DFT results

A neutral vacant S site (site 6 of 8) in Mo1 S8 Ti1 W2 (space group P3m1, no. 156) (48-atom cell) was studied in GFN1-xTB (tight binding), where its density of states N(E) averaged over approximately E_F ± 0.4 eV equals 0.276 states/eV per atom.
A (010) slab of Mo1 Si1 Ta1 (space group Ima2, no. 46) (9.0 Å film) was studied in DFT-PBEsol, where its density of states N(E) averaged over approximately E_F ± 0.2 eV equals 0.958 states/eV per atom.
Within hybrid DFT (HSE06), a (001) slab of Al5 Ni2 (space group C2/c, no. 15) (9.9 Å film) is found to have a work function Φ of 4.46 eV.
Within DFT-PBEsol, Sc5 Te3 (space group P63/mcm, no. 193) is found to have a bulk modulus K of 77 GPa.
Within DFT (r2SCAN), a (101)-oriented slab of Au1 Ta1 (about 12 Å thick ({111} on the underlying cubic axes)) is found to have a work function Φ of 4.71 eV.
A (010) slab of In2 Mn1 S6 Zr2 (space group C2/m, no. 12) (5.4 Å film) was studied in DFT-PBEsol (remark: not the ground state; doubtful), where its work function Φ equals 4.22 eV.
Within vdW-DF, the (100) surface of In8Sn3 (space group C2/m) (5.1 Å film) is found to have a work function Φ of 3.90 eV.
Within rev-vdW-DF2, a neutral vacant Se site (site 3 of 5) in Al4 Ga4 Se5 Te3 (space group P3m1, no. 156) (48-atom cell, from the pure elements) (remark: doubtful: it includes the strain energy of another functional's geometry) is found to have a defect formation energy of 3.57 eV.
Within DFT (r2SCAN), a (0001) slab of 1T-Li2NiO2 (4.9 Å film) is found to have a valence band maximum below the vacuum level of 2.89 eV.
Within DFT (r2SCAN), a (100) slab of Au1 Ni1 Sn2 (space group Pmmn, no. 59) (3.8 Å film) is found to have an average distance from each atom to its closest neighbor of 2.581 Å, a geometric slab thickness excluding atomic radii of 2.248 Å and a shortest interatomic distance d_min of 2.521 Å.
Within r2SCAN+rVV10, the (10-10) surface of C14 HfFe2 (space group P63/mmc) (8.4 Å film) is found to have a total magnetic moment per atom of 1.38 μB/atom.
CoNi3 (space group C2/m) was studied in mBEEF, where its density of states N(E) averaged over approximately E_F ± 0.4 eV equals 0.955 states/eV per atom, its degree of spin polarisation around E_F equals -70.52 % and its maximum local spin moment equals 1.854 μB. Experimentally, CoNi3 (Fm-3m) has an ordered moment of 1.9 μB (for Co, neutron diffraction).